Q: What does r2SCAN give for Mo(110)/4H-SiC(0001) interface with O on the C site (1.22×10¹⁴ per cm²) (remark: the reference site may not be converged; an idealized interface; this method failed its lab check on Si and Ge)?
A: The segregation energy E_seg referenced to 4H-SiC bulk (negative = favors interface) is -3.65 eV.

Task: estimate the r²SCAN+rVV10 result for rhombohedral Sb2Te3(0001) on trigonal Si3N4(10-10).
Answer: W_sep 0.80 J/m^2, minimum atom–atom distance between film and substrate 2.09 Å and interface dipole Δ -0.03 eV

Q: What does r²SCAN+rVV10 give for L21 Co2FeAl(110) on cubic FeCo(110)?
A: The W_sep is 5.35 J/m^2, the minimum atom–atom distance between film and substrate is 2.43 Å and the contact potential difference is -0.17 eV.

Task: estimate the r²SCAN+rVV10 result for Pnma Co2Si(100) on Pnma PtSi(011).
Answer: W_sep 3.64 J/m^2, minimum atom–atom distance between film and substrate 2.21 Å and contact potential difference -0.97 eV

Q: What does r2SCAN give for a-Zn0.6Sc0.4O1.2 deposited on GaN (remark: a learned potential made the glass)?
A: The density of the dielectric is 4.674 g/cm^3 and the optical permittivity of the dielectric is 4.078.

Task: estimate the r²SCAN with HSE06 band edges result for the a-HfSiO4–largely disordered Ba3Nb interface, with 2 O/nm² at the interface (remark: a learned potential made the glass; doubtful).
Answer: E_F − E_v at the interface 5.074 eV

Task: estimate the HSE06 result for F-43m BeTe(110) on I-42d CdSiAs2(110) (remark: not checked against measurements).
Answer: VBO (BeTe relative to CdSiAs2) -0.04 eV and CBO (BeTe relative to CdSiAs2) 0.88 eV

Task: estimate the r²SCAN with HSE06 band edges result for a TiAl/Ga2AsSb(001) Schottky contact (remark: this method failed a lab check: a barrier's change between two contacts on one III–V crystal; this method failed a lab check: a barrier's change between two nitrides or other such compounds on Si or Ge).
Answer: E_c − E_F at the interface 0.13 eV and E_F − E_v at the interface 0.28 eV

Task: estimate the HSE06+SOC result for the interface of AlAsSb (87.5% Sb) with In0.125Al0.8125Ga0.0625As, strained to InP (001).
Answer: CBO (In0.125Al0.8125Ga0.0625As relative to AlAs0.125Sb0.875) -0.184 eV, VBO (AlAs0.125Sb0.875 relative to In0.125Al0.8125Ga0.0625As) 0.684 eV, theoretical bandgap of AlAs0.125Sb0.875 1.176 eV and theoretical bandgap of In0.125Al0.8125Ga0.0625As 1.677 eV

Task: estimate the r2SCAN result for a-GaO1.29N0.14 deposited on 4H-SiC (remark: a learned potential made the glass).
Answer: density of the dielectric 5.039 g/cm^3 and optical permittivity of the dielectric 3.616

Task: estimate the r²SCAN+rVV10 with HSE06 band edges result for the rhombohedral BaTiO3(11-20)/rhombohedral CaCN2(11-20) heterojunction.
Answer: VBO (BaTiO3 relative to CaCN2) -1.20 eV and CBO (BaTiO3 relative to CaCN2) -2.39 eV

Q: What does r²SCAN+rVV10 with HSE06 band edges give for Pm-3n Nb3Au(110) on R-3 ZnPtF6(01-12) (remark: this method failed a lab check: a barrier's change between two metals on one substrate)?
A: The E_c − E_F at the interface is 1.14 eV and the E_F − E_v at the interface is 3.12 eV.

Q: What does r²SCAN+rVV10 give for cubic ScS(100) on orthorhombic Cs2S3(010)?
A: The minimum atom–atom distance between film and substrate is 2.31 Å and the interface dipole Δ is 1.21 eV.

Task: estimate the r²SCAN+rVV10 result for L10 MnPt(110) on hexagonal GaS(0001) (remark: this method failed a lab check: work of separation).
Answer: W_sep 0.73 J/m^2

Task: estimate the r²SCAN+rVV10 result for tetragonal Ta2Ni(110) on rhombohedral NaHF2(01-12) (remark: this method failed a lab check: work of separation).
Answer: W_sep 0.82 J/m^2

Q: What does r2SCAN give for a Lu5Si3/Si(100) Schottky contact, with Ge segregated at the interface?
A: The interface energy per unit area is 0.85 J/m^2.

Task: estimate the r²SCAN+rVV10 with HSE06 band edges result for the cubic CdTe(110)/monoclinic HfSe3(001) heterojunction.
Answer: VBO (CdTe relative to HfSe3) 0.27 eV and CBO (CdTe relative to HfSe3) 0.73 eV

Q: What does r2SCAN give for crystalline W3Be on amorphous ZrO2 with 2 O/nm² between them (remark: a learned potential made the glass)?
A: The work function of the separated electrode is 4.647 eV and the unrelaxed W_sep is 3.473 J/m^2.

Q: What does r²SCAN with HSE06 band edges give for a PtZn/Si(100) Schottky contact (remark: this method failed its lab check)?
A: The E_c − E_F at the interface is 0.61 eV and the E_F − E_v at the interface is 0.51 eV.

Task: estimate the HSE06+SOC result for the interface of Al0.5Ga0.5As0.625Sb0.375 with AlAsSb (31.25% Sb), strained to InP (110).
Answer: CBO (AlAs0.6875Sb0.3125 relative to Al0.5Ga0.5As0.625Sb0.375) 0.005 eV, VBO (Al0.5Ga0.5As0.625Sb0.375 relative to AlAs0.6875Sb0.3125) 0.243 eV, theoretical bandgap of Al0.5Ga0.5As0.625Sb0.375 1.338 eV and theoretical bandgap of AlAs0.6875Sb0.3125 1.586 eV

Q: What does r2SCAN give for crystalline Pt3Ti on amorphous ZrO2 (remark: a learned potential made the glass)?
A: The work function of the separated electrode is 4.163 eV and the unrelaxed W_sep is 3.619 J/m^2.

Task: estimate the r²SCAN+rVV10 result for orthorhombic AlGaN2(100) [wurtzite (11-20)] on cubic ZnS(110).
Answer: W_sep 0.90 J/m^2, minimum atom–atom distance between film and substrate 2.00 Å and interface dipole Δ -0.17 eV

Q: What does a dielectric-dependent hybrid+SOC give for the interface of K0.5Ag0.5TaO3 with La0.5Bi0.5GaO3, strained to K0.5Ag0.5TaO3 (001)?
A: The VBO (K0.5Ag0.5TaO3 relative to La0.5Bi0.5GaO3) is -0.478 eV, the theoretical bandgap of K0.5Ag0.5TaO3 is 3.584 eV and the theoretical bandgap of La0.5Bi0.5GaO3 is 4.133 eV.

Task: estimate the r²SCAN+rVV10 with HSE06 band edges result for the rocksaline MgMoN2(10-12)/kesterite Cu2ZnGeTe4(100) heterojunction.
Answer: VBO (MgMoN2 relative to Cu2ZnGeTe4) 0.01 eV and CBO (MgMoN2 relative to Cu2ZnGeTe4) 0.90 eV

Q: What does r2SCAN give for a FeB4/SiGe(100) Schottky contact?
A: The interface energy per unit area is 1.63 J/m^2.

Task: estimate the r2SCAN result for an YB2/AlP(001) Schottky contact.
Answer: interface energy per unit area 0.55 J/m^2

Q: What does r²SCAN+rVV10 give for orthorhombic AlGaN2(010) on cubic TiN(100) (remark: an idealized interface; this method failed its lab check)?
A: The reciprocal of the relaxed-ion interface capacitance per unit area is -1.7 m²/F and the relaxed-ion interfacial contribution to the equivalent oxide thickness is -0.6 Å.

Task: estimate the r²SCAN+rVV10 result for I-42d AgGaSe2(101) on I-42d ZnSnAs2(101).
Answer: W_sep 0.71 J/m^2, d_min across the interface 2.40 Å and interface dipole Δ -0.09 eV

Task: estimate the r²SCAN+rVV10 result for δ-Ni2Si(001) on monoclinic ScNbO4(110) (remark: this method failed a lab check: work of separation).
Answer: W_sep 1.86 J/m^2

Q: What does r²SCAN+rVV10 give for tetragonal NbO2(100) on hexagonal MoSe2(0001)?
A: The W_sep is 0.31 J/m^2, the minimum atom–atom distance between film and substrate is 3.00 Å and the interface dipole Δ is -0.10 eV.

Q: What does r2SCAN give for TaB2 on Ge(110)?
A: The interface energy per unit area is 1.41 J/m^2.

Q: What does r²SCAN+rVV10 with HSE06 band edges give for an orthorhombic HfSi2(010)/orthorhombic BaTiO3(100) Schottky contact (remark: this method failed a lab check: a barrier's change between two metals on one substrate)?
A: The E_c − E_F at the interface is 0.33 eV and the E_F − E_v at the interface is 3.19 eV.